Calculated properties

Cd2Hg3Te5 (space group Imm2), (100) surface, 4.6 Å film
functional: r2SCAN meta-GGA
E$_{surf}$: 0.16 J/m^2

Fe3Al (space group I4/mmm), (100) surface, 6.0 Å film
functional: HSE06 hybrid DFT
remark: doubtful: it includes the strain energy of another functional's geometry
E$_{surf}$: 1.85 J/m^2

LaRh2B2N (space group I4/mmm), (100) surface, 5.8 Å film
functional: r2SCAN meta-GGA
E$_{surf}$: 2.01 J/m^2

GaNTi$_{2}$(11$\bar{2}$0) surface (space group R3m), d$_{slab}$ = 7.4 Å
functional: DFT-LDA
remark: doubtful: it includes the strain energy of another functional's geometry
E$_{surf}$: 2.53 J/m^2

Pd$_{8}$Ta(100) surface (space group I4/mmm), d$_{slab}$ = 16.5 Å
functional: HSE06 hybrid DFT
remark: doubtful: it includes the strain energy of another functional's geometry
E$_{surf}$: 1.78 J/m^2

KP$_{2}$Rh$_{2}$(100) surface (space group I4/mmm), d$_{slab}$ = 5.8 Å
functional: GGA-PBEsol
E$_{surf}$: 1.21 J/m^2

Cl$_{2}$Cs(010) surface (space group C2/m), d$_{slab}$ = 7.1 Å
functional: HSE03
remark: doubtful: it includes the strain energy of another functional's geometry
E$_{surf}$: 0.27 J/m^2

NiSiZr(001) surface (space group P4/nmm), d$_{slab}$ = 12.7 Å
functional: GGA-PBEsol
E$_{surf}$: 1.92 J/m^2

Fe$_{3}$Ga$_{2}$(10$\bar{1}$1) surface (space group R$\bar{3}$m), d$_{slab}$ = 6.7 Å
functional: HSE12
remark: doubtful: it includes the strain energy of another functional's geometry
E$_{surf}$: 1.15 J/m^2

cesium hydride (CsH) (space group P6$_{3}$/mmc), (10$\bar{1}$0) surface, d$_{slab}$ = 7.4 Å
functional: DFT-LDA
E$_{surf}$: 0.24 J/m^2

Pb$_{4}$Se$_{5}$Sr(010) surface (space group Immm), d$_{slab}$ = 9.2 Å
functional: GGA-PBEsol
E$_{surf}$: 0.32 J/m^2

MnFeB2 (space group Amm2), (010) surface, 8.7 Å film
functional: r2SCAN+rVV10
E$_{surf}$: 3.64 J/m^2

Cu$_{4}$MgP$_{2}$(001) surface (space group P4$_{2}$/mnm), d$_{slab}$ = 9.3 Å
functional: HSE06 hybrid DFT
remark: doubtful: it includes the strain energy of another functional's geometry
E$_{surf}$: 0.89 J/m^2

Ca$_{2}$Ga$_{6}$Y(10$\bar{1}$0) surface (space group P6/mmm), d$_{slab}$ = 12.7 Å
functional: GGA-PBEsol
E$_{surf}$: 1.04 J/m^2

Ag$_{5}$BiMg$_{4}$(110) surface (space group P4/mmm), d$_{slab}$ = 4.8 Å
functional: r2SCAN+D4+SOC
remark: doubtful: it includes the strain energy of another functional's geometry
E$_{surf}$: 0.78 J/m^2

TaIr8 (space group I4/mmm), (110) surface, 11.6 Å film
functional: GGA-PBEsol
E$_{surf}$: 3.18 J/m^2

RhTi$_{2}$(001) surface (space group Cmcm), d$_{slab}$ = 4.3 Å
functional: r2SCAN+D3(BJ)-ATM
remark: doubtful: it includes the strain energy of another functional's geometry
E$_{surf}$: 2.20 J/m^2

zinc-blende aluminum arsenide(110) surface, d$_{slab}$ = 12.1 Å
functional: SCAN
remark: doubtful: it includes the strain energy of another functional's geometry
E$_{surf}$: 0.88 J/m^2

YAuSi (space group P63mc), (11-20) surface, 6.4 Å film
functional: r2SCAN meta-GGA
E$_{surf}$: 1.54 J/m^2

Au$_{2}$Cu(001) surface (space group I4/mmm), d$_{slab}$ = 16.5 Å
functional: r2SCAN+SOC
remark: doubtful: it includes the strain energy of another functional's geometry
E$_{surf}$: 0.88 J/m^2

HfPt$_{2}$(001) surface (space group I4/mmm), d$_{slab}$ = 13.0 Å
functional: GGA-PBEsol
E$_{surf}$: 1.93 J/m^2

MnTaTi(110) surface (space group I4mm), d$_{slab}$ = 10.7 Å
functional: DFT-LDA
remark: doubtful: it includes the strain energy of another functional's geometry
E$_{surf}$: 2.58 J/m^2

Ir2Si (space group Pnma), (100) surface, 5.3 Å film
functional: r2SCAN+SOC
remark: doubtful: it includes the strain energy of another functional's geometry
E$_{surf}$: 2.36 J/m^2

Co$_{2}$Sc$_{2}$Si(100) surface (space group C2/c), d$_{slab}$ = 12.7 Å
functional: r2SCAN+rVV10
remark: doubtful: it includes the strain energy of another functional's geometry
E$_{surf}$: 2.14 J/m^2

V3CrAl2C2 (space group P3m1), (11-20) surface, 7.2 Å film
functional: r2SCAN meta-GGA
remark: doubtful: it includes the strain energy of another functional's geometry
E$_{surf}$: 2.98 J/m^2

CuLa$_{3}$(100) surface (space group Imm2), d$_{slab}$ = 3.6 Å
functional: HISS
remark: doubtful: it includes the strain energy of another functional's geometry
E$_{surf}$: 0.89 J/m^2

Pb3SnSe3Te (space group P4mm), (110) surface, 12.6 Å film
functional: HSE06 hybrid DFT
remark: doubtful: it includes the strain energy of another functional's geometry
E$_{surf}$: 0.13 J/m^2

MoTa$_{3}$(010) surface (space group P2$_{1}$/m), d$_{slab}$ = 6.9 Å
functional: EAM (force field)
E$_{surf}$: 2.07 J/m^2

La2Sb (space group Pnma), (001) surface, 21.0 Å film
functional: WC
remark: doubtful: it includes the strain energy of another functional's geometry
E$_{surf}$: 1.00 J/m^2

NbPRu(010) surface (space group Pnma), d$_{slab}$ = 5.6 Å
functional: MACE-MPA-0 (machine-learned potential)
E$_{surf}$: 2.21 J/m^2

Cu$_{2}$HfSSe$_{2}$(001) surface (space group C2/m), d$_{slab}$ = 19.9 Å
functional: PET-MAD-S 1.6+D3(BJ) (machine-learned potential)
E$_{surf}$: 0.63 J/m^2

Sr2ZnWO6 (space group I4/m), (100) surface, 8.3 Å film
functional: HSE06 hybrid DFT
E$_{surf}$: 1.10 J/m^2